{"compound": "HgAu₃", "space_group": "No. 194", "system": "(0001) facet", "method": "r2SCAN meta-GGA", "γ_surf [J m⁻²]": 0.65}
{"compound": "MgLa₂SiO₆", "space_group": "No. 148", "system": "(011̄5) facet", "method": "DFT (PBEsol)", "γ_surf [J m⁻²]": 1.40}
{"compound": "ZnGa2O4", "space_group": "R-3", "system": "(11-20) surface", "method": "r2SCAN meta-GGA", "γ_surf [J m⁻²]": 1.18}
{"compound": "Ni₈Ca₃LiO₁₆", "space_group": "No. 6", "system": "(302̄) facet", "method": "r2SCAN meta-GGA", "γ_surf [J m⁻²]": 1.54}
{"compound": "Ni2Be3Si", "space_group": "P-3m1", "system": "(11-20) surface, no spin", "method": "DFT (PBEsol)", "γ_surf [J m⁻²]": 1.91}
{"compound": "Au₂Ag₃Sb", "space_group": "No. 189", "system": "(101̄1) facet", "method": "r2SCAN+rVV10", "γ_surf [J m⁻²]": 0.84}
{"compound": "TaSn₂Pb₄AsO₁₃", "space_group": "No. 7", "system": "(010) facet", "method": "r2SCAN meta-GGA", "γ_surf [J m⁻²]": 0.87}
{"compound": "KBaIn2Nb4O12", "space_group": "R-3m", "system": "(11-23) surface", "method": "r2SCAN meta-GGA", "γ_surf [J m⁻²]": 0.82}
{"compound": "LiMgIn3As4", "space_group": "P-4m2", "system": "(114) surface", "method": "r2SCAN+rVV10", "γ_surf [J m⁻²]": 0.69}
{"compound": "Cd₂RuSb", "space_group": "No. 136", "system": "(101) facet", "method": "r2SCAN meta-GGA", "γ_surf [J m⁻²]": 0.94}
{"compound": "BiNaSe₂", "space_group": "No. 92", "system": "(100) facet", "method": "r2SCAN+rVV10", "γ_surf [J m⁻²]": 0.38}
{"compound": "PtMgTeO₆", "space_group": "No. 163", "system": "(0001) facet", "method": "r2SCAN meta-GGA", "remark": "may be polar", "γ_surf [J m⁻²]": 1.57}